Q: What does DFT-PBEsol give for SbRh3 (space group Pm-3m, no. 221) (remark: without LO-TO splitting)?
A: The ω_max(Γ) is 237 cm⁻¹.